First-principles data

monoclinic ZrO2 (space group P21/c), C on O's site next to Sc on Zr's site, in its lowest form at each charge | DD-r2SCAN (remark: the pair may not be bound; not checked against measurements) | P<sub>min</sub> (q = -3, E<sub>F</sub> at VBM), lowest principal value of the elastic dipole tensor P<sub>ij</sub> (P > 0 for expansion) 6.3 eV | elastic dipole P<sub>mid</sub> (intermediate eigenvalue, positive for outward expansion of the crystal), charge -3, E<sub>F</sub> = VBM 9.2 eV | largest elastic dipole eigenvalue at charge -3, Fermi energy at the valence-band maximum (positive if the lattice expands) 22.2 eV
zinc-blende InP (space group F-43m), interstitial Sb, in the lowest form on its migration path | r2SCAN (remark: a rival form or path lies close; this method missed its lab check) | P<sub>min</sub> (q = +1, E<sub>F</sub> at VBM), lowest principal value of the elastic dipole tensor P<sub>ij</sub> (P > 0 for expansion) 9.2 eV | elastic dipole P<sub>mid</sub> (intermediate eigenvalue, positive for outward expansion of the crystal), charge +1, E<sub>F</sub> = VBM 15.9 eV | largest elastic dipole eigenvalue at charge +1, Fermi energy at the valence-band maximum (positive if the lattice expands) 23.4 eV
HfSiO4 (space group I41/amd), Cl on O's site next to a vacancy of O, in the lowest form on its migration path | HSE06 (remark: not checked against measurements) | P<sub>min</sub> (q = +1, E<sub>F</sub> at VBM), lowest principal value of the elastic dipole tensor P<sub>ij</sub> (P > 0 for expansion) -2.6 eV | elastic dipole P<sub>mid</sub> (intermediate eigenvalue, positive for outward expansion of the crystal), charge +1, E<sub>F</sub> = VBM 5.4 eV | largest elastic dipole eigenvalue at charge +1, Fermi energy at the valence-band maximum (positive if the lattice expands) 22.5 eV
ordered Hf<sub>0.5</sub>Zr<sub>0.5</sub>O<sub>2</sub> (space group Pc), Sr substitutional on Hf complexed with the H interstitial (Sr<sub>Hf</sub>–H<sub>i</sub>), ordered alloy, ground-state structure in each charge state | DD-r2SCAN (remark: not checked against measurements) | P<sub>min</sub> (q = -3, E<sub>F</sub> at VBM), lowest principal value of the elastic dipole tensor P<sub>ij</sub> (P > 0 for expansion) 14.2 eV | elastic dipole P<sub>mid</sub> (intermediate eigenvalue, positive for outward expansion of the crystal), charge -3, E<sub>F</sub> = VBM 23.1 eV | largest elastic dipole eigenvalue at charge -3, Fermi energy at the valence-band maximum (positive if the lattice expands) 36.8 eV
low quartz (silicon dioxide), Ge substitutional on Si complexed with the F interstitial (Ge<sub>Si</sub>–F<sub>i</sub>), lowest-energy configuration for each charge state | HSE06 (remark: the supercell may bias an open shell's anisotropy; not checked against measurements) | lowest principal value of the force dipole tensor at defect charge q = 0 (positive when it dilates the crystal) -1.4 eV | intermediate eigenvalue of the elastic dipole tensor in charge state 0 (positive for lattice expansion) 0.4 eV | highest principal component of the elastic dipole tensor, P<sub>max</sub> (charge state 0, positive for expansion of the host) 10.7 eV
zinc-blende gallium(III) arsenide (space group F-43m), Ga-on-As antisite defect complexed with a Mg substitutional on Ga (Ga<sub>As</sub>–Mg<sub>Ga</sub>), lowest-energy configuration for each charge state | HSE06 | lowest principal value of the force dipole tensor at defect charge q = 0 (positive when it dilates the crystal) 0.7 eV | intermediate eigenvalue of the elastic dipole tensor in charge state 0 (positive for lattice expansion) 6.6 eV | highest principal component of the elastic dipole tensor, P<sub>max</sub> (charge state 0, positive for expansion of the host) 11.5 eV
wurtzite GaN (space group P63mc), Mn on Ga's site next to interstitial Li, in its lowest form at each charge | HSE06 (remark: not checked against measurements) | P<sub>min</sub> (q = +1, E<sub>F</sub> at VBM), lowest principal value of the elastic dipole tensor P<sub>ij</sub> (P > 0 for expansion) 4.3 eV | elastic dipole P<sub>mid</sub> (intermediate eigenvalue, positive for outward expansion of the crystal), charge +1, E<sub>F</sub> = VBM 7.0 eV | largest elastic dipole eigenvalue at charge +1, Fermi energy at the valence-band maximum (positive if the lattice expands) 11.4 eV
diamond cubic silicon, substitutional Au dopant complexed with the Mn interstitial (Au<sub>Si</sub>–Mn<sub>i</sub>), lowest-energy configuration for each charge state | r2SCAN | P<sub>min</sub> (q = -1, E<sub>F</sub> at VBM), lowest principal value of the elastic dipole tensor P<sub>ij</sub> (P > 0 for expansion) 5.8 eV | elastic dipole P<sub>mid</sub> (intermediate eigenvalue, positive for outward expansion of the crystal), charge -1, E<sub>F</sub> = VBM 5.8 eV | largest elastic dipole eigenvalue at charge -1, Fermi energy at the valence-band maximum (positive if the lattice expands) 7.3 eV
theta-aluminium oxide, In interstitial (In<sub>i</sub>), in the lowest-energy configuration along its migration path | r2SCAN (remark: a rival form or path lies close; not checked against measurements) | P<sub>min</sub> (q = +1, E<sub>F</sub> at VBM), lowest principal value of the elastic dipole tensor P<sub>ij</sub> (P > 0 for expansion) 29.0 eV | elastic dipole P<sub>mid</sub> (intermediate eigenvalue, positive for outward expansion of the crystal), charge +1, E<sub>F</sub> = VBM 29.1 eV | largest elastic dipole eigenvalue at charge +1, Fermi energy at the valence-band maximum (positive if the lattice expands) 51.4 eV
o-hafnium dioxide (space group Pca2<sub>1</sub>), Sc substitutional on Hf complexed with a Ta substitutional on Hf (Sc<sub>Hf</sub>–Ta<sub>Hf</sub>), lowest-energy configuration for each charge state | r2SCAN (remark: the supercell may bias an open shell's anisotropy; not checked against measurements) | P<sub>min</sub> (q = -1, E<sub>F</sub> at VBM), lowest principal value of the elastic dipole tensor P<sub>ij</sub> (P > 0 for expansion) -3.4 eV | elastic dipole P<sub>mid</sub> (intermediate eigenvalue, positive for outward expansion of the crystal), charge -1, E<sub>F</sub> = VBM 0.8 eV | largest elastic dipole eigenvalue at charge -1, Fermi energy at the valence-band maximum (positive if the lattice expands) 2.4 eV
C (space group Fd-3m), O on C's site next to a vacancy of C, in its lowest form at each charge | DD-r2SCAN | lowest principal value of the force dipole tensor at defect charge q = 0 (positive when it dilates the crystal) -1.3 eV | intermediate eigenvalue of the elastic dipole tensor in charge state 0 (positive for lattice expansion) -1.3 eV | highest principal component of the elastic dipole tensor, P<sub>max</sub> (charge state 0, positive for expansion of the host) 6.8 eV
wurtzite aluminum nitride (space group P6<sub>3</sub>mc), Hf substitutional on Al complexed with a Mg substitutional on Al (Hf<sub>Al</sub>–Mg<sub>Al</sub>), lowest-energy configuration for each charge state | DD-r2SCAN (remark: not checked against measurements) | lowest principal value of the force dipole tensor at defect charge q = 0 (positive when it dilates the crystal) 10.3 eV | intermediate eigenvalue of the elastic dipole tensor in charge state 0 (positive for lattice expansion) 19.7 eV | highest principal component of the elastic dipole tensor, P<sub>max</sub> (charge state 0, positive for expansion of the host) 21.0 eV
CuAu-I ordered InGaAs2 (space group P-4m2), Be on Ga's site, an ordered alloy, in its lowest form at each charge | DD-r2SCAN (remark: not checked against measurements) | P<sub>min</sub> (q = -1, E<sub>F</sub> at VBM), lowest principal value of the elastic dipole tensor P<sub>ij</sub> (P > 0 for expansion) -6.4 eV | elastic dipole P<sub>mid</sub> (intermediate eigenvalue, positive for outward expansion of the crystal), charge -1, E<sub>F</sub> = VBM -6.4 eV | largest elastic dipole eigenvalue at charge -1, Fermi energy at the valence-band maximum (positive if the lattice expands) -3.8 eV
rutile stannic oxide, Os substitutional on Sn (Os<sub>Sn</sub>), lowest-energy configuration for each charge state | DD-r2SCAN (remark: not checked against measurements) | P<sub>min</sub> (q = +2, E<sub>F</sub> at VBM), lowest principal value of the elastic dipole tensor P<sub>ij</sub> (P > 0 for expansion) -9.4 eV | elastic dipole P<sub>mid</sub> (intermediate eigenvalue, positive for outward expansion of the crystal), charge +2, E<sub>F</sub> = VBM -7.0 eV | largest elastic dipole eigenvalue at charge +2, Fermi energy at the valence-band maximum (positive if the lattice expands) -2.4 eV
beta-gallia, Ca substitutional on Ga complexed with a Ge substitutional on Ga (Ca<sub>Ga</sub>–Ge<sub>Ga</sub>), lowest-energy configuration for each charge state | HSEsol (remark: not checked against measurements) | lowest principal value of the force dipole tensor at defect charge q = 0 (positive when it dilates the crystal) 10.5 eV | intermediate eigenvalue of the elastic dipole tensor in charge state 0 (positive for lattice expansion) 12.7 eV | highest principal component of the elastic dipole tensor, P<sub>max</sub> (charge state 0, positive for expansion of the host) 15.6 eV
alpha-quartz germanium oxide, N substitutional on O complexed with the H interstitial (N<sub>O</sub>–H<sub>i</sub>), lowest-energy configuration for each charge state | r2SCAN (remark: the supercell may bias an open shell's anisotropy; not checked against measurements) | P<sub>min</sub> (q = +1, E<sub>F</sub> at VBM), lowest principal value of the elastic dipole tensor P<sub>ij</sub> (P > 0 for expansion) -1.4 eV | elastic dipole P<sub>mid</sub> (intermediate eigenvalue, positive for outward expansion of the crystal), charge +1, E<sub>F</sub> = VBM 0.8 eV | largest elastic dipole eigenvalue at charge +1, Fermi energy at the valence-band maximum (positive if the lattice expands) 2.4 eV
zinc-blende gallium antimonide (space group F-43m), Ga vacancy defect complexed with the H interstitial (Vac<sub>Ga</sub>–H<sub>i</sub>), lowest-energy configuration for each charge state | DD-r2SCAN (remark: not checked against measurements) | P<sub>min</sub> (q = -2, E<sub>F</sub> at VBM), lowest principal value of the elastic dipole tensor P<sub>ij</sub> (P > 0 for expansion) -4.9 eV | elastic dipole P<sub>mid</sub> (intermediate eigenvalue, positive for outward expansion of the crystal), charge -2, E<sub>F</sub> = VBM -3.4 eV | largest elastic dipole eigenvalue at charge -2, Fermi energy at the valence-band maximum (positive if the lattice expands) -3.4 eV
dicopper oxide (Cu<sub>2</sub>O) (space group Pn-3m), Cl substitutional on O complexed with a N substitutional on O (Cl<sub>O</sub>–N<sub>O</sub>), lowest-energy configuration for each charge state | HSEsol (remark: not checked against measurements) | lowest principal value of the force dipole tensor at defect charge q = 0 (positive when it dilates the crystal) 9.1 eV | intermediate eigenvalue of the elastic dipole tensor in charge state 0 (positive for lattice expansion) 10.3 eV | highest principal component of the elastic dipole tensor, P<sub>max</sub> (charge state 0, positive for expansion of the host) 11.3 eV
ZrSiO4 (space group I41/amd), Al on Si's site next to N on O's site, in its lowest form at each charge | r2SCAN (remark: the supercell may bias an open shell's anisotropy; not checked against measurements) | P<sub>min</sub> (q = +3, E<sub>F</sub> at VBM), lowest principal value of the elastic dipole tensor P<sub>ij</sub> (P > 0 for expansion) 0.8 eV | elastic dipole P<sub>mid</sub> (intermediate eigenvalue, positive for outward expansion of the crystal), charge +3, E<sub>F</sub> = VBM 10.5 eV | largest elastic dipole eigenvalue at charge +3, Fermi energy at the valence-band maximum (positive if the lattice expands) 20.0 eV
sinoite (disilicon dinitride oxide), C substitutional on N complexed with a N-on-O antisite defect (C<sub>N</sub>–N<sub>O</sub>), lowest-energy configuration for each charge state | DD-r2SCAN (remark: not checked against measurements) | lowest principal value of the force dipole tensor at defect charge q = 0 (positive when it dilates the crystal) -16.7 eV | intermediate eigenvalue of the elastic dipole tensor in charge state 0 (positive for lattice expansion) 2.1 eV | highest principal component of the elastic dipole tensor, P<sub>max</sub> (charge state 0, positive for expansion of the host) 11.4 eV
3C-silicon carbide (space group F-43m), O substitutional on C complexed with a Si vacancy defect (O<sub>C</sub>–Vac<sub>Si</sub>), lowest-energy configuration for each charge state | HSE06 (remark: not checked against measurements) | P<sub>min</sub> (q = +1, E<sub>F</sub> at VBM), lowest principal value of the elastic dipole tensor P<sub>ij</sub> (P > 0 for expansion) -4.2 eV | elastic dipole P<sub>mid</sub> (intermediate eigenvalue, positive for outward expansion of the crystal), charge +1, E<sub>F</sub> = VBM -1.7 eV | largest elastic dipole eigenvalue at charge +1, Fermi energy at the valence-band maximum (positive if the lattice expands) 7.6 eV
diamond-cubic germanium, substitutional C dopant complexed with a substitutional Sn dopant (C<sub>Ge</sub>–Sn<sub>Ge</sub>), lowest-energy configuration for each charge state | r2SCAN | lowest principal value of the force dipole tensor at defect charge q = 0 (positive when it dilates the crystal) -7.6 eV | intermediate eigenvalue of the elastic dipole tensor in charge state 0 (positive for lattice expansion) -7.6 eV | highest principal component of the elastic dipole tensor, P<sub>max</sub> (charge state 0, positive for expansion of the host) -6.4 eV
zinc-blende ZnS (space group F-43m), Mg on Zn's site next to a vacancy of Zn, in the lowest form on its migration path | r2SCAN (remark: a rival form or path lies close; not checked against measurements) | P<sub>min</sub> (q = -2, E<sub>F</sub> at VBM), lowest principal value of the elastic dipole tensor P<sub>ij</sub> (P > 0 for expansion) -2.1 eV | elastic dipole P<sub>mid</sub> (intermediate eigenvalue, positive for outward expansion of the crystal), charge -2, E<sub>F</sub> = VBM -1.5 eV | largest elastic dipole eigenvalue at charge -2, Fermi energy at the valence-band maximum (positive if the lattice expands) -1.3 eV
wurtzite ZnO (space group P63mc), interstitial Ni, in the lowest form on its migration path | PBEsol (remark: a rival form or path lies close; the supercell may bias an open shell's anisotropy; not checked against measurements) | P<sub>min</sub> (q = +2, E<sub>F</sub> at VBM), lowest principal value of the elastic dipole tensor P<sub>ij</sub> (P > 0 for expansion) 7.8 eV | elastic dipole P<sub>mid</sub> (intermediate eigenvalue, positive for outward expansion of the crystal), charge +2, E<sub>F</sub> = VBM 12.6 eV | largest elastic dipole eigenvalue at charge +2, Fermi energy at the valence-band maximum (positive if the lattice expands) 12.6 eV
cubic Y2O3 (space group Ia-3), Co on Y's site, in its lowest form at each charge | r2SCAN (remark: the supercell may bias an open shell's anisotropy; not checked against measurements) | lowest principal value of the force dipole tensor at defect charge q = 0 (positive when it dilates the crystal) -14.1 eV | intermediate eigenvalue of the elastic dipole tensor in charge state 0 (positive for lattice expansion) -11.0 eV | highest principal component of the elastic dipole tensor, P<sub>max</sub> (charge state 0, positive for expansion of the host) -9.1 eV
bixbyite indium sesquioxide, Mg substitutional on In complexed with a Sn substitutional on In (Mg<sub>In</sub>–Sn<sub>In</sub>), lowest-energy configuration for each charge state | HSE06 (remark: not checked against measurements) | lowest principal value of the force dipole tensor at defect charge q = 0 (positive when it dilates the crystal) -8.1 eV | intermediate eigenvalue of the elastic dipole tensor in charge state 0 (positive for lattice expansion) -7.2 eV | highest principal component of the elastic dipole tensor, P<sub>max</sub> (charge state 0, positive for expansion of the host) -5.5 eV
cubic aluminum arsenide, Be substitutional on Al complexed with a Be substitutional on Al (Be<sub>Al</sub>–Be<sub>Al</sub>), lowest-energy configuration for each charge state | HSEsol (remark: the pair may not be bound; not checked against measurements) | P<sub>min</sub> (q = -2, E<sub>F</sub> at VBM), lowest principal value of the elastic dipole tensor P<sub>ij</sub> (P > 0 for expansion) -10.4 eV | elastic dipole P<sub>mid</sub> (intermediate eigenvalue, positive for outward expansion of the crystal), charge -2, E<sub>F</sub> = VBM -10.3 eV | largest elastic dipole eigenvalue at charge -2, Fermi energy at the valence-band maximum (positive if the lattice expands) -10.2 eV
hcp cobalt, In-vacancy complex (In<sub>Co</sub>–Vac<sub>Co</sub>), in the lowest-energy configuration along its migration path | PBEsol (remark: a rival form or path lies close; the same calculation in RPBE missed its lab check) | lowest eigenvalue of the elastic dipole tensor (positive for lattice expansion) 3.7 eV | P<sub>2</sub>, elastic dipole tensor eigenvalue with P<sub>1</sub> ≤ P<sub>2</sub> ≤ P<sub>3</sub> (positive for expansion) 6.4 eV | elastic dipole tensor, max. principal value (> 0 for expansion) 10.3 eV
magnesia (MgO) (space group Fm-3m), Cd substitutional on Mg complexed with a Mg vacancy defect (Cd<sub>Mg</sub>–Vac<sub>Mg</sub>), in the lowest-energy configuration along its migration path | PBEsol (remark: not checked against measurements) | P<sub>min</sub> (q = -2, E<sub>F</sub> at VBM), lowest principal value of the elastic dipole tensor P<sub>ij</sub> (P > 0 for expansion) 10.8 eV | elastic dipole P<sub>mid</sub> (intermediate eigenvalue, positive for outward expansion of the crystal), charge -2, E<sub>F</sub> = VBM 12.3 eV | largest elastic dipole eigenvalue at charge -2, Fermi energy at the valence-band maximum (positive if the lattice expands) 13.6 eV